Q: What does DFT (PBEsol) give for CuInCl4 (#65) (at p = 6 GPa)?
A: The unit cell dimension a is 7.938 Å, the b is 8.309 Å, the unit-cell edge length c is 3.643 Å, the ρ is 4.425 g/cm^3 and the mean distance to the closest neighbouring atom is 2.396 Å.

Task: estimate the DFT (PBE) result for SrCaHf2O6 (#123) (at p = 3 GPa).
Answer: ΔV/V -1.731 %